{"formula": "TiS2I2", "case": "vanadium-on-titanium substitution in a sheet, sublattice concentration 1/8", "xc": "hybrid DFT (HSE06)", "a [Å]": 7.141, "b-axis length [Å]": 11.86, "height difference Δz between the highest and lowest atoms [Å]": 3.844, "mean distance between the dopant and its 4 nearest neighbours [Å]": 2.423, "change in the in-plane area per atom [%]": -0.326}
{"formula": "Ag2NiCr2Se6", "sg": "C2/m", "case": "neutral selenium vacancy defect (site 2 of 2), 33-atom cell, μ_i = μ_i(pure element)", "xc": "optB88-vdW", "remark": "doubtful: it includes the strain energy of another functional's geometry", "ΔE_f [eV]": 1.58}
{"formula": "ThPo2Br2", "sg": "C2/m", "xc": "DFT (PBEsol)", "remark": "doubtful", "density of states N(E) averaged over approximately E_F ± 0.4 eV [states/eV per atom]": 0.183}
{"formula": "Mo5Si3", "sg": "C2/c", "case": "carbon-on-silicon substitution (next to 8 Mo and 2 Si), sublattice concentration 1/12", "xc": "hybrid DFT (HSE06)", "ΔE_sub [eV]": 3.24}
{"formula": "Y3Sc2In2N7", "sg": "R3m", "case": "calcium-on-yttrium substitution (site 1 of 3), sublattice concentration 1/9", "xc": "hybrid DFT (HSE06)", "calculated widest band gap in the vicinity of the Fermi level [eV]": 1.967, "calculated highest occupied to lowest unoccupied eigenvalue gap [eV]": 0.000}
{"formula": "La3Ir", "sg": "Pnma", "xc": "MACE-MPA-0 (machine-learned potential)", "E_form [eV atom⁻¹]": -0.50}
{"formula": "Cr3C2", "sg": "R-3c", "xc": "DFT (LDA)", "density of states N(E) averaged over approximately E_F ± 0.4 eV [states/eV per atom]": 1.080}
{"formula": "MgLaRu2Ge2", "sg": "P4mm", "case": "neutral germanium on the magnesium site, simulation box of 24 atoms", "xc": "r²SCAN+SOC", "density of states N(E) averaged over approximately E_F ± 0.4 eV [states/eV per atom]": 0.417}
{"formula": "CuMoO4-III", "case": "antimony-on-copper substitution, sublattice concentration 1/4", "xc": "r²SCAN+D3(BJ)-ATM", "remark": "not the ground state", "calculated widest band gap in the vicinity of the Fermi level [eV]": 0.345, "calculated highest occupied to lowest unoccupied eigenvalue gap [eV]": 0.345}
{"formula": "(100)-oriented Sr2TeH2 surface", "sg": "I4/mmm", "case": "12.3 Å thin film", "xc": "DFT (r2SCAN)", "E_surf [J/m^2]": 0.90}
{"formula": "In3As2Sb", "sg": "Pmm2", "case": "neutral indium vacancy defect (site 3 of 4), simulation box of 24 atoms", "xc": "DFT (r2SCAN)", "mean radial shift ⟨Δr⟩ of the defect's first neighbours (negative if inward) [Å]": -0.649, "maximum displacement of a host atom from its unrelaxed position [Å]": 2.366}
{"formula": "MnAs2F12", "case": "neutral F vacancy (site 2 of 6) in a sheet, 45-atom cell", "xc": "DFT (PBEsol)", "height difference Δz between the highest and lowest atoms [Å]": 7.856, "mean radial shift ⟨Δr⟩ of the defect's first neighbours (negative if inward) [Å]": 0.423, "maximum displacement of a host atom from its unrelaxed position [Å]": 0.977}
{"formula": "PaCl4", "sg": "I41/amd", "case": "(110) surface, 8.8 Å film", "xc": "mTASK", "electron affinity χ [eV]": 5.53}
{"formula": "Sc4Ru3Fe", "sg": "I4/mmm", "case": "(100) surface, 4.5 Å film", "xc": "PBEsol+DMFT", "largest screened d-shell local moment in the paramagnetic phase [Bohr magnetons]": 2.387, "highest instantaneous on-site magnetic moment of the d electrons [Bohr magnetons]": 2.617}
{"formula": "Bi2Sb2S3Te3", "case": "Pb substituting for Bi in a sheet, 1 in 4", "xc": "SCAN+rVV10", "remark": "doubtful", "net spin magnetic moment per cell [Bohr magnetons]": 1, "largest on-site spin moment [Bohr magnetons]": 0.114}
{"formula": "CdO", "sg": "P3m1", "case": "indium-on-cadmium substitution (site 2 of 6), sublattice concentration 1/24", "xc": "SevenNet-l3i5 (machine-learned potential)", "ΔE_sub [eV]": -1.22}
{"formula": "Sc2Se3", "sg": "R-3m", "case": "ultrathin sheet, number of layers: 3", "xc": "HSE06+D3", "energy of cleavage [J/m^2]": 0.23}
{"formula": "MgMnVP2O8F2", "sg": "P-1", "case": "neutral oxygen vacancy defect (site 3 of 4), 30-atom cell, μ_i = μ_i(pure element)", "xc": "DFT (r2SCAN)", "ΔE_f [eV]": 4.68}
{"formula": "Co4PtAl5", "sg": "P4/mmm", "case": "neutral cobalt vacancy defect (site 2 of 2), 40-atom cell, μ_i = μ_i(pure element)", "xc": "hybrid DFT (HSE06)", "remark": "doubtful: it includes the strain energy of another functional's geometry", "ΔE_f [eV]": 1.21}
{"formula": "InGa3Al2N6", "sg": "C2", "case": "(100) surface, 4.8 Å film", "xc": "optPBE-vdW", "ionization energy [eV]": 5.71}
{"formula": "In3Ga2P4Sb", "sg": "Cm", "xc": "DFT (r2SCAN)", "V/N [Å³/atom]": 25.2}
{"formula": "(010)-oriented NbCoP surface", "sg": "Pnma", "case": "3.6 Å thin film", "xc": "hybrid DFT (HSE06)", "calculated band gap [eV]": 0.00}
{"formula": "Sr4IrO6", "sg": "R-3c", "case": "silver-on-iridium substitution, sublattice concentration 1/4", "xc": "hybrid DFT (HSE06)", "calculated widest band gap in the vicinity of the Fermi level [eV]": 1.542, "calculated highest occupied to lowest unoccupied eigenvalue gap [eV]": 0.090, "net spin magnetic moment per cell [Bohr magnetons]": 6, "largest on-site spin moment [Bohr magnetons]": 1.115}
{"formula": "Pt2Ni3Cu5", "sg": "P-6m2", "case": "Au substituting for Pt, 25% Au", "xc": "HISS", "largest on-site spin moment [Bohr magnetons]": 1.262}
{"formula": "Ca5Zn4Ga", "sg": "P4/mmm", "case": "(101) surface, 3.5 Å film", "xc": "SG4", "remark": "doubtful: it includes the strain energy of another functional's geometry", "E_surf [J/m^2]": 0.93}
{"formula": "beta-BeO", "xc": "MVS", "strong-absorption onset (α = 10 μm⁻¹) [eV]": 9.097, "reflectance R at λ = 589 nm [%]": 6.024, "refractive index n (λ = 589 nm)": 1.651, "optical extinction coefficient at a wavelength of 589 nm": 0.000, "refractive index n (λ = 193 nm)": 1.765, "optical extinction coefficient at a wavelength of 193 nm": 0.000, "measured": "BeO (wurtzite, P63mc): refractive index = 1.73 (at 589 nm, 293 K)"}
{"formula": "(11-20)-oriented Fe2CoNi surface", "sg": "R3m", "case": "3.7 Å thin film", "xc": "hybrid DFT (HSE06)", "work function φ [eV]": 3.90}
{"formula": "rock-salt LiF", "case": "neutral native lithium interstitial, simulation box of 32 atoms", "xc": "mBJ", "net spin magnetic moment per cell [Bohr magnetons]": 1, "largest on-site spin moment [Bohr magnetons]": 0.079}
{"formula": "Hf2Co12Si7", "sg": "P-6", "case": "neutral hafnium vacancy defect (18-fold site), 42-atom cell, μ_i = μ_i(pure element)", "xc": "DFT (PBEsol)", "remark": "doubtful", "ΔE_f [eV]": 4.58}
{"formula": "Zr2AsN", "sg": "P4/mmm", "case": "(110) surface, 10.1 Å film", "xc": "PET-OMat-S (machine-learned potential)", "E_surf [J/m^2]": -0.28}
{"formula": "La2Zn5Sn", "sg": "P2_1/m", "case": "neutral native lanthanum interstitial, simulation box of 32 atoms", "xc": "DFT (r2SCAN)", "maximum displacement of a host atom from its unrelaxed position [Å]": 0.862}
{"formula": "Y4S3O4", "sg": "Amm2", "xc": "DFT (PBEsol)", "V/N [Å³/atom]": 16.4}